Simulation summary

r2SCAN meta-GGA gives hexagonal AuZrN$_2$ (No. 194) a density of 8.87 g/cm³, an energy above competing phases of 491 meV/atom, a cohesive energy of 5.24 eV/atom and a states at Fermi level of 0.92 per eV per atom.

r2SCAN meta-GGA gives Sr5Mg6Hg4P10 (C2/m) a density of 4.79 g/cm³, an energy above competing phases of 32 meV/atom and a cohesive energy of 3.09 eV/atom.

r2SCAN meta-GGA predicts that Ge2SbTe2 (I4/mmm) has a density of 6.36 g/cm³, an energy above competing phases of 119 meV/atom, a cohesive energy of 2.93 eV/atom and a states at Fermi level of 0.08 per eV per atom.

r2SCAN meta-GGA predicts that BaIr2In9 (P6/mmm) has a density of 8.65 g/cm³, an energy above competing phases of -14 meV/atom, a cohesive energy of 3.55 eV/atom and a states at Fermi level of 0.16 per eV per atom.

r2SCAN+rVV10 gives rhombohedral TlNbI$_6$ (No. 148) a density of 5.45 g/cm³, an energy above competing phases of 44 meV/atom and a cohesive energy of 2.76 eV/atom.

r2SCAN meta-GGA predicts that rhombohedral Ca$_2$HfZrN$_4$ (No. 166) has a density of 6.42 g/cm³, an energy above competing phases of 1 meV/atom and a cohesive energy of 6.21 eV/atom.

r2SCAN meta-GGA predicts that tetragonal KBa$_2$AlTe$_4$ (No. 121) has a density of 4.80 g/cm³ and a cohesive energy of 3.67 eV/atom.

r2SCAN+rVV10 predicts that KI2O5F (P21) has a density of 4.01 g/cm³, an energy above competing phases of 26 meV/atom and a cohesive energy of 3.02 eV/atom.

r2SCAN meta-GGA predicts that orthorhombic BeSnF$_4$ (No. 31) has a density of 3.88 g/cm³ and a cohesive energy of 4.71 eV/atom.

rev-vdW-DF2 gives β-PbO2 (P42/mnm) a density of 9.09 g/cm³, an energy above competing phases of -12 meV/atom and a states at Fermi level of 0.09 per eV per atom. In experiments on it, the density is 9.643 g/cm³ (plattnerite (tetragonal, C4)).

r2SCAN meta-GGA predicts that NaCaAu2P2 (P-3m1) has a density of 6.84 g/cm³, an energy above competing phases of 8 meV/atom, a cohesive energy of 3.52 eV/atom and a states at Fermi level of 0.16 per eV per atom.

r2SCAN+rVV10 predicts that tetragonal Ta$_3$RhH (No. 131) has a density of 15.31 g/cm³, an energy above competing phases of 77 meV/atom, a cohesive energy of 6.84 eV/atom and a states at Fermi level of 0.57 per eV per atom.